Simulation summary

Task: estimate the ωB97X-D3(BJ) result for the gas-phase ligand-exchange reaction InH2Cl + SiH4 → InH3 + SiH3Cl.
Answer: entropy of reaction at 298 K and 1 bar -0.8 J/(mol K) and ZPE contribution to the enthalpy of reaction -2.9 kJ/mol

Q: What does ωB97X-D3(BJ) give for the gas-phase reaction of Pt(CH3)2(COD) and TiCl4 yielding Pt(CH3)(COD)Cl and Ti(CH3)Cl3 (cod: 1,5-cyclooctadiene)?
A: The entropy of reaction at 298 K and 1 bar is 21.9 J/(mol K) and the ZPE contribution to the enthalpy of reaction is -2.9 kJ/mol.